Simulation summary

We ran HSE06 on r2SCAN geometries on an O atom (bonded to 2 Ga and 1 Zn; 2.95 Å from the defect) at an O vacancy holding one H (charge +1; as H on metal; the missing O was bonded to 2 In, 1 Ga and 1 Zn; nearest metals In at 2.0 Å, Zn at 2.2 Å, In at 2.8 Å, Ga at 3.3 Å and Ga at 3.5 Å) in amorphous InGaZnO4 quenched at 270 K/ps (remark: such values missed their lab check; a learned potential made the glass; includes a lasting rearrangement of the glass) and found that its quadrupole coupling C_Q of ¹⁷O is 5.40 MHz.